First-principles data

r2SCAN molecular dynamics run on reconstructed m-HfO2(001), clean until 8.5 O per nm² were replaced by S, recoil ejection of HfS4 from the surface, outward-normal kick to the whole HfS4 group incl. shared ligands, 2 Hf-O and 7 S-Hf bonds to the surface, Hf 1.38 Å below the highest atom, 1.06 nm² cell, 0 K, one trajectory, 17.59 eV recoil, departing fragment = kicked atoms plus ligands that stayed on them, minus any that broke away finished: magnetic moment within the departing fragment's atomic spheres at 173.79 fs = 0.00 Bohr magnetons, magnetic moment within the departing fragment's atomic spheres at 194.79 fs = 0.00 Bohr magnetons, magnetic moment within the departing fragment's atomic spheres at 242.64 fs = 0.00 Bohr magnetons, magnetic moment within the departing fragment's atomic spheres at 296.81 fs = 0.00 Bohr magnetons
r2SCAN molecular dynamics run on rearranged form of bare β-Ga2O3(010), then modified (O replaced by 2 Cl: 0.7 per nm²), recoil ejection of GaCl from the surface, outward-normal kick to the whole GaCl group incl. shared ligands, 3 Ga-O and 1 Cl-Ga bonds to the surface, Ga 0.93 Å below the highest atom, 1.37 nm² cell, 0 K, one trajectory, 10.31 eV recoil, departing fragment = kicked atoms plus ligands that stayed on them, minus any that broke away finished: magnetic moment within the departing fragment's atomic spheres at 148.15 fs = 0.00 Bohr magnetons, magnetic moment within the departing fragment's atomic spheres at 193.15 fs = 0.00 Bohr magnetons